DFT results

amorphous InGaZnO4 (cooled at 3 K/ps), O atom (bonded to 1 Ga and 2 Zn; 3.01 Å from the defect) at interstitial H (charge +1; as a hydroxyl; nearest metals Zn at 2.3 Å, Ga at 2.4 Å, In at 2.5 Å, In at 2.8 Å and Zn at 3.0 Å) | LAK on r²SCAN geometries (remark: such values missed their lab check; a learned potential made the glass; includes a lasting rearrangement of the glass) | quadrupole coupling C_Q of ¹⁷O 4.46 MHz